First-principles data

With r2SCAN on HSE06 geometries, we obtain for Cl on C's site next to Ti on Si's site in 4H-SiC in P63mc (4H polytype, charge +1, spin 1, on the quasi-cubic site of C and the quasi-cubic site of Si, about Cs symmetry, nucleus: C with 4 Si at 1.86 to 1.89 Å, 6.72 Å from the atom with the most spin, mean of 2 alike) (remark: the ground state is unsure; in a test radical the isotropic part was over 25% off the all-electron value) an isotropic ¹³C hyperfine coupling constant of 18.2 MHz and a ¹³C anisotropic hyperfine parameter b (A∥ = a + 2b) of 0.64 MHz.

With r2SCAN on HSE06 geometries, we obtain for the Va(C)-Sn(C) associate in diamond (carbon) (charge +1, spin 1/2, about C2h symmetry, nucleus: C with 4 C at 1.54 to 1.56 Å, 4.49 Å from the atom with the most spin, mean of 4 alike) (remark: in a test radical the isotropic part was over 25% off the all-electron value) an isotropic ¹³C hyperfine coupling constant of 4.13 MHz and a ¹³C anisotropic hyperfine parameter b (A∥ = a + 2b) of 0.76 MHz.